Simulation summary

1. rhombohedral K3Y3ZrSe8 (R-3m): r2SCAN+rVV10 electrons per atom (filled shells, K 3p) 6.0, band centre from the valence band top (filled shells, K 3p) -13.24 eV, electrons per atom (filled shells, Y 4d) 1.8, electrons per atom (filled shells, Zr 4d) 2.5, electrons per atom (filled shells, Se 4p) 4.8, band centre from the valence band top (filled shells, Se 4p) -1.73 eV
2. monoclinic Sr2GaMoO6 (P21/c): r2SCAN+U electrons per atom (filled shells, Ga 4s) 0.5, band centre from the valence band top (filled shells, Ga 4s) -7.88 eV, electrons per atom (filled shells, Ga 4p) 0.7, band centre from the valence band top (filled shells, Ga 4p) -5.57 eV, electrons per atom (filled shells, Mo 4d) 3.5, band centre from the valence band top (filled shells, Mo 4d) -5.11 eV
3. tetragonal BaCr2P2 (I4/mmm): r2SCAN electrons per atom (filled shells, Ba 5p) 6.0, band centre from the Fermi level (filled shells, Ba 5p) -13.73 eV, electrons per atom (filled shells, Cr 3d) 5.1, band centre from the Fermi level (filled shells, Cr 3d) -2.07 eV, electrons per atom (filled shells, P 3p) 4.2, band centre from the Fermi level (filled shells, P 3p) -3.31 eV
4. tetragonal Mo2MnFe5B2 (P4/mbm): r2SCAN electrons per atom (filled shells, B 2p) 2.8, band centre from the Fermi level (filled shells, B 2p) -4.32 eV
5. monoclinic C6H9Cl3O3 (P21): r2SCAN+rVV10 electrons per atom (filled shells, Cl 3p) 5.0, band centre from the valence band top (filled shells, Cl 3p) -1.94 eV
6. triclinic C6H16B10 (P-1): r2SCAN+rVV10 electrons per atom (filled shells, C 2p) 3.1, band centre from the valence band top (filled shells, C 2p) -5.26 eV, electrons per atom (filled shells, H 1s) 0.8, band centre from the valence band top (filled shells, H 1s) -3.81 eV, electrons per atom (filled shells, B 2p) 2.3, band centre from the valence band top (filled shells, B 2p) -3.82 eV
7. ZrCoPtIn (F-43m): r2SCAN electrons per atom (filled shells, Zr 4d) 3.1, band centre from the Fermi level (filled shells, Zr 4d) -2.88 eV, electrons per atom (filled shells, Co 3d) 7.8, band centre from the Fermi level (filled shells, Co 3d) -2.47 eV, electrons per atom (filled shells, Pt 5d) 8.9, band centre from the Fermi level (filled shells, Pt 5d) -4.07 eV
8. Nb3S5 (P1): r2SCAN electrons per atom (filled shells, Nb 4d) 4.1, electrons per atom (filled shells, S 3p) 4.4, band centre from the Fermi level (filled shells, S 3p) -4.27 eV
9. triclinic GeSi15 (P1): r2SCAN electrons per atom (filled shells, Ge 4s) 1.3, band centre from the valence band top (filled shells, Ge 4s) -9.29 eV, electrons per atom (filled shells, Ge 4p) 2.8, band centre from the valence band top (filled shells, Ge 4p) -3.52 eV, electrons per atom (filled shells, Si 3p) 2.8, band centre from the valence band top (filled shells, Si 3p) -3.68 eV
10. monoclinic Ba2Ca3Pd2 (C2/m): r2SCAN electrons per atom (filled shells, Ba 5p) 6.0, band centre from the Fermi level (filled shells, Ba 5p) -14.27 eV, electrons per atom (filled shells, Pd 4d) 9.7, band centre from the Fermi level (filled shells, Pd 4d) -2.86 eV
11. monoclinic FeBr2 (C2/m): r2SCAN+U+rVV10 electrons per atom (filled shells, Fe 3d) 6.2, band centre from the valence band top (filled shells, Fe 3d) -3.55 eV, electrons per atom (filled shells, Br 4p) 5.5, band centre from the valence band top (filled shells, Br 4p) -2.18 eV
12. Y5Ir2Pd (I4/mcm): r2SCAN electrons per atom (filled shells, Y 4d) 2.0, band centre from the Fermi level (filled shells, Y 4d) -2.21 eV, electrons per atom (filled shells, Ir 5d) 8.1, band centre from the Fermi level (filled shells, Ir 5d) -2.78 eV, electrons per atom (filled shells, Pd 4d) 9.3, band centre from the Fermi level (filled shells, Pd 4d) -3.02 eV
13. cubic Nd3Ga (Pm-3m): r2SCAN electrons per atom (filled shells, Nd 5d) 2.3, band centre from the Fermi level (filled shells, Nd 5d) -1.13 eV, electrons per atom (filled shells, Ga 4s) 1.2, band centre from the Fermi level (filled shells, Ga 4s) -5.78 eV, electrons per atom (filled shells, Ga 4p) 2.3, band centre from the Fermi level (filled shells, Ga 4p) -1.34 eV
14. tetragonal Mg2AgAu4Zn (P4/mmm): r2SCAN electrons per atom (filled shells, Ag 4d) 9.9, band centre from the Fermi level (filled shells, Ag 4d) -4.85 eV, electrons per atom (filled shells, Au 5d) 9.8, band centre from the Fermi level (filled shells, Au 5d) -4.88 eV, electrons per atom (filled shells, Zn 3d) 10, band centre from the Fermi level (filled shells, Zn 3d) -7.74 eV
15. orthorhombic Sc5SbTe4 (Immm): r2SCAN+rVV10 electrons per atom (filled shells, Te 5s) 1.7, band centre from the Fermi level (filled shells, Te 5s) -12.92 eV, electrons per atom (filled shells, Te 5p) 4.7, band centre from the Fermi level (filled shells, Te 5p) -4.61 eV
16. CuAuAl (Ama2): r2SCAN electrons per atom (filled shells, Cu 3d) 9.8, band centre from the Fermi level (filled shells, Cu 3d) -3.26 eV, electrons per atom (filled shells, Au 5d) 9.6, band centre from the Fermi level (filled shells, Au 5d) -5.66 eV, electrons per atom (filled shells, Al 3p) 2.6, band centre from the Fermi level (filled shells, Al 3p) -4.47 eV
17. Ag2ZnGeSe4 (I-4): r2SCAN electrons per atom (filled shells, Ge 4p) 2.2, electrons per atom (filled shells, Se 4p) 4.8, band centre from the valence band top (filled shells, Se 4p) -2.92 eV
18. trigonal MnCuSb2 (P-3m1): r2SCAN electrons per atom (filled shells, Mn 3d) 5.6, band centre from the Fermi level (filled shells, Mn 3d) -3.22 eV, electrons per atom (filled shells, Cu 3d) 9.7, band centre from the Fermi level (filled shells, Cu 3d) -3.35 eV, electrons per atom (filled shells, Sb 5s) 1.8, band centre from the Fermi level (filled shells, Sb 5s) -9.56 eV
19. triclinic C7H9N2O4P (P-1): r2SCAN+rVV10 electrons per atom (filled shells, O 2p) 5.0, band centre from the valence band top (filled shells, O 2p) -2.81 eV, electrons per atom (filled shells, N 2p) 3.7, band centre from the valence band top (filled shells, N 2p) -4.94 eV
20. tetragonal Eu3Bi2S4F4 (I4/mmm): r2SCAN+rVV10 electrons per atom (filled shells, Bi 6p) 2.0, band centre from the Fermi level (filled shells, Bi 6p) -4.57 eV, electrons per atom (filled shells, S 3p) 4.6, band centre from the Fermi level (filled shells, S 3p) -3.68 eV, electrons per atom (filled shells, F 2p) 5.5, band centre from the Fermi level (filled shells, F 2p) -6.80 eV
21. M′-NdTaO4: r2SCAN electrons per atom (filled shells, Nd 5d) 1.1, band centre from the valence band top (filled shells, Nd 5d) -2.69 eV, electrons per atom (filled shells, Ta 5d) 2.3, band centre from the valence band top (filled shells, Ta 5d) -3.36 eV, electrons per atom (filled shells, O 2p) 4.9, band centre from the valence band top (filled shells, O 2p) -2.04 eV
22. orthorhombic Ti3InN (Cmmm): r2SCAN electrons per atom (filled shells, Ti 3d) 2.8, band centre from the Fermi level (filled shells, Ti 3d) -1.94 eV, electrons per atom (filled shells, In 5s) 1.2, band centre from the Fermi level (filled shells, In 5s) -6.28 eV, electrons per atom (filled shells, In 5p) 2.6, band centre from the Fermi level (filled shells, In 5p) -2.56 eV
23. tetragonal MgPd2Ga4 (P42/mnm): r2SCAN electrons per atom (filled shells, Pd 4d) 9.3, band centre from the Fermi level (filled shells, Pd 4d) -3.87 eV, electrons per atom (filled shells, Ga 4s) 1.2, band centre from the Fermi level (filled shells, Ga 4s) -6.08 eV, electrons per atom (filled shells, Ga 4p) 2.1, band centre from the Fermi level (filled shells, Ga 4p) -3.84 eV
24. cubic ScRuRhGe (F-43m): r2SCAN electrons per atom (filled shells, Sc 3d) 1.9, band centre from the Fermi level (filled shells, Sc 3d) -3.11 eV, electrons per atom (filled shells, Ru 4d) 7.6, band centre from the Fermi level (filled shells, Ru 4d) -2.68 eV, electrons per atom (filled shells, Rh 4d) 8.4, band centre from the Fermi level (filled shells, Rh 4d) -3.45 eV